DFT results

With r2SCAN-D4/SMD//B3LYP-D4 with no outer waters, we obtain for the aqueous conversion of [Ga(C4H5O6)(H2O)5]²⁺ (octahedral, singlet, ligand bound by 1 carboxyl O, protonated at alcohol O ×2 and carboxyl O) to [Ga(C4H5O6)(H2O)4]²⁺ (octahedral, singlet, ligand bound by 1 alcohol OH and 1 carboxyl O, protonated at alcohol O, carboxyl O and coordinated alcohol O) (balanced by liquid water; ligand, in any protonation state: L-tartrate) (remark: not checked against measurements) a standard Gibbs energy change at 25 °C of 10.3 kJ/mol.
With rev-vdW-DF2, we obtain for the surface reaction SiBr3CH3_ads → SiBr2CH3_ads + Br_ads on single-crystal Mo(110) (remark: this method missed its lab check; further bonds break past the saddle) an activation barrier from the adsorbed reactant of 0.01 eV and an energy of the transition state relative to the gas-phase reactant of -1.01 eV.
Calculations on a recoiling O atom in HfO2 (monoclinic baddeleyite structure, axes a < b < c, β = 99°, bonded to 4 Hf, 192-atom cell at 0 K, kicked about 3° off the line of one of its bonds, towards that neighbour, 3° from pointing at a bonded neighbour, 53° from the c axis, on a line that passes 0.1 Å from the Hf atom 2.1 Å ahead) with r2SCAN molecular dynamics (remark: not checked against measurements) yield an energy stored in the relaxed damage (after a recoil of 35.7 eV) of 4.92 eV.
With r2SCAN+rVV10, we obtain for CH4 adsorbate on a clean RuAl(110) substrate (coverage 1.00 × 10¹⁴ cm⁻², molecular state) a net Bader charge on the adsorbate of -0.01 e and a work function change on adsorption of -0.30 eV.
With HSE06 (partly with r2SCAN force constants) + T-matrix and Boltzmann transport, we obtain for a Be_Ge center in diamond-cubic Ge (space group #227) (1×10²⁰ cm⁻³ of defects in the -2 charge state, neglecting phonon-carrier scattering) (remark: the same calculation in r2SCAN missed its lab check on dopants that give free carriers; from a small supercell, whose images affect the defect strongly) a lattice thermal conductivity at 200 K of 75.4 W/(m K), a lattice thermal conductivity at 400 K of 39.5 W/(m K) and a lattice thermal conductivity at 600 K of 26.7 W/(m K).
With r2SCAN ΔSCF, we obtain for a hydroxyl's O at interstitial H (charge +1) in amorphous In-Ga-Zn oxide (In:Ga:Zn = 1:1:4) (remark: a learned potential made the glass; without the cell's charged background, about 0.2 eV higher per unit of positive charge; some sites include a lasting rearrangement of the glass) a core-level O 1s binding-energy shift (relative to its element's mean in the defect-free film, mean over 15 sites) of 1.45 eV, a core-level O 1s binding-energy shift (relative to its element's mean in the defect-free film, lowest of 15 sites) of 0.24 eV, a core-level O 1s binding-energy shift (relative to its element's mean in the defect-free film, highest of 15 sites) of 2.07 eV, a core-level O 1s binding-energy shift (relative to its element's mean in the defect-free film, mean over the 3 sites where it's bonded to 1 Ga and 2 Zn) of 1.70 eV, a core-level O 1s binding-energy shift (relative to its element's mean in the defect-free film, mean over the 4 sites where it's bonded to 1 In and 2 Zn) of 1.64 eV and a core-level O 1s binding-energy shift (relative to its element's mean in the defect-free film, mean over the 3 sites where it's bonded to 3 Zn) of 1.25 eV.
Calculations on the gas-phase dissociative ionization e⁻ + ScH → Sc + H⁺ + 2 e⁻ with ωB97M-V//ωB97X-D3(BJ) (remark: not checked against measurements; a ground state's spin is unsure; spin-contaminated) yield a thermochemical threshold energy at 0 K of 15.73 eV.
With HSE06 at r2SCAN's lattice, we obtain for the Cu_i–C_Si complex in α-quartz SiO2 (space group #154) (charge +1, C2 symmetry, local vibrational mode: the 2nd highest of 4, in a phonon gap) (remark: its lab check passed, but had no case like this; the structure may be metastable in r2SCAN) a harmonic wavenumber of 1029 cm-1.
With r2SCAN on r2SCAN+rVV10 geometries, we obtain for a C atom (bonded to 3 H and C) of intact adsorbed butanal on pristine ruthenium (0001) substrate (surface concentration Γ = 0.99 nm⁻²) (remark: the hole is probably overscreened in this small cell; a charge-transfer final state, so the main line may lie higher) a Bader charge of C (with the core hole, counting its charge) of -1.12 e and an adsorbate's gain of Bader electrons with the core hole (which overstates the charge transfer) of 0.42.
Calculations on a Ga atom (bonded to 4 O at 1.83 to 1.91 Å) in reduced-density amorphous InGaZnO4 (ρ = 5.53 g cm⁻³) (quenched, defect-free, sample ID 5) with r2SCAN (remark: such values missed their lab check; a learned potential made the glass) yield a quadrupole coupling C_Q of ⁷¹Ga of 21.7 MHz and a field-gradient asymmetry η of 0.15.
With ωB97M-V//ωB97X-D3(BJ), we obtain for the MoOCl2 + O⁻ channel of DEA to gaseous MoO2Cl2 (remark: not checked against measurements; unsure, as CCSD(T) disagrees) a thermochemical threshold energy at 0 K of 4.28 eV.
With scalar-relativistic Hartree-Fock, we obtain for the hydrogen–palladium neutral-atom pair in isolation (lowest-lying state found, measured from the free-atom dissociation limit) (remark: not checked against measurements) an interaction energy (0.05 Å apart) of 8671.5 eV, an interaction energy (0.07 Å apart) of 5418.2 eV, an interaction energy (0.1 Å apart) of 3156.4 eV, an interaction energy (0.125 Å apart) of 2181.1 eV, an interaction energy (0.15 Å apart) of 1581.6 eV and an interaction energy (0.2 Å apart) of 928.6 eV.
Calculations on the etch step HBr(g) → Br (on 3 W) + H (on 3 W) (HBr breaking its H-Br bond) on bare tungsten (110) facet (surface area of 1.13 nm² per cell) with rev-vdW-DF2//r2SCAN+rVV10 (remark: not checked against measurements) yield an adsorption energy before reaction (negative if bound) of -0.44 eV and a reaction energy (from the separated reactants to the product) of -2.91 eV.
With r2SCAN on HSE06 geometries, we obtain for a V_La center in hexagonal La2O3 (charge 0, spin 1/2, about C1 symmetry, nucleus: O with 1 O at 1.33 Å and 5 La at 2.78 to 2.91 Å, 1.33 Å from the atom with the most spin) (remark: a lower, rearranged state exists; the state is in doubt) a net spin on the atom (in its Voronoi cell) of 0.367 electrons.
With ωB97M-V/SMD//B3LYP-D4, we obtain for Si–Si bond cleavage by water in the Si cluster model Si(OH)3-SiH3 in the aqueous phase (+3 explicit H2O, pure H2O, associative) (remark: this method missed its lab check) an electronic energy of the reactant complex relative to the separated reactants of -41.1 kJ/mol, an electronic energy of the first transition state relative to the separated reactants (Si-O forms) of 5.3 kJ/mol, an electronic energy of the first intermediate relative to the separated reactants (adduct) of 1.1 kJ/mol, an electronic energy of the second transition state relative to the separated reactants (Si-Si breaks and H transfer) of 44.5 kJ/mol, an electronic energy of the second intermediate relative to the separated reactants (with the bond broken and a new group on the center) of 31.7 kJ/mol and an electronic energy of the third transition state relative to the separated reactants (3 H transfers) of 38.5 kJ/mol.
Calculations on the H_i–N_O complex in bixbyite In2O3 (charge +1, spin 1/2, about C1 symmetry, nucleus: In with 5 O at 2.15 to 2.23 Å and 1 N at 2.19 Å, 2.19 Å from the atom with the most spin) with r2SCAN on HSE06 geometries (remark: this charge is never the stable one; the sign means little, as η is near 1) yield a quadrupole coupling eQVzz/h of ¹¹⁵In of 118 MHz.
Calculations on Si-O bond breaking by H2O in the water-solvated Si(OSiH3)2F-OSiH3 cluster model of SiO2 (+3 explicit H2O, pure H2O, associative) with ωB97M-V/SMD//B3LYP-D4 (remark: this method missed its lab check) yield a Gibbs energy barrier at 25 °C (largest rise from the reactants or any minimum reached first) of 63.9 kJ/mol and a log10 of the Eyring rate per bond in s⁻¹ (25 °C, in pure water) of 1.6.
With r2SCAN ΔSCF on r2SCAN+rVV10 geometries, we obtain for an As atom (in AsH2; bonded to 2 H, and to 2 Ta of the surface) of reacted AsH3 (split into AsH2 (on Ta) and H (on Ta)) on bare cubic TaN(100), distorted (coverage 0.65 per nm²) (remark: its lab check passed, but had no case like this; the thin slab distorts; the surface is metastable, as it has a lower form; the slab is probably too thin, so it may be 0.4 eV off; its calibration, in a metal, may not carry over; other products may be lower) a core-level As 3d5/2 binding energy (from the Fermi level, calibrated to one measured line) of 41.85 eV.
With r2SCAN, we obtain for an In atom (bonded to 5 O; 3.10 Å from the defect) at interstitial H (charge -1; as H on metal; nearest metals In at 1.7 Å, In at 2.1 Å, In at 3.1 Å, In at 3.5 Å and Ga at 4.0 Å) in amorphous multicomponent oxide with In, Ga and Zn cations in a mole ratio of 3:1:1 (remark: such values missed their lab check, which had only other elements; a learned potential made the glass; usually not the lowest form at this charge; includes a lasting rearrangement of the glass) a quadrupole coupling C_Q of ¹¹⁵In of 270 MHz and a field-gradient asymmetry η of 0.48.
With rev-vdW-DF2, we obtain for an adlayer of Cp on Sc/Si-terminated ScSi(010) (axes c < a < b) (in-plane cell area 1.6 nm²) (remark: not checked against measurements; at best metastable in rev-vdW-DF2; a forced packing, past saturation; lies above a mixture of thinner and denser layers in rev-vdW-DF2) a mean formation energy per adsorbate (6.3 per nm², against CH4(g) and H2(g)) of 5.96 eV.
Calculations on SiMe3(OEt) adsorbed on 4H-SiC(0001), with one OH on each top Si atom (coverage 1.02 × 10¹⁴ cm⁻², molecular state) with rev-vdW-DF2//r2SCAN+rVV10 (remark: not checked against measurements; an idealized termination) yield an adsorption energy (negative if bound) of -0.51 eV.
Calculations on polar orthorhombic (Pca21) HfO2 with Al on 6.25% of the cation sites and Ta on 6.25% of the cation sites (zero stress, one Hf28Al2Ta2O64 SQS supercell, best unconstrained minimum-energy path found for switching 32 f.u.) with HSE06 on r2SCAN+rVV10 geometries yield a calculated band gap (at the transition state) of 5.56 eV.
Calculations on the gas-phase dissociation MnMe(CO)3 → Mn(CO)3 + CH3 with B2GP-PLYP-D3(BJ)//ωB97X-D3(BJ) (remark: not checked against measurements; the double hybrid and the other functionals disagree; a ground state's spin is unsure; spin-contaminated) yield a bond dissociation energy at 0 K of 2.99 eV.
Calculations on B at a subsurface interstitial site of Cu(111) (B in its lowest-energy position at depths up to 2.15 Å, 2.0 atoms nm⁻²) with r2SCAN+rVV10 on rescaled rev-vdW-DF2 geometries (remark: the same calculation in rev-vdW-DF2 missed its lab check on pure metals) yield an absorption energy (B taken from gaseous BH3 minus 3/2 H2, negative if exothermic) of 0.40 eV and an energy relative to B on the surface of -0.55 eV.